At the r2SCAN+rVV10 level, V_O near the orthorhombic Hf0.5Zr0.5O2(100)/amorphous Al2O3 interface (5.9 Å into the orthorhombic Hf0.5Zr0.5O2 from interface 1, total charge 0, reaction: among the atoms of the O vacancy + H2, a step that breaks Zr-H and Hf-H and forms Hf-H) (remark: one path at one site in one model; not checked against measurements) shows an E_FS − E(site⁰) − E(H2, gas) of -1.30 eV.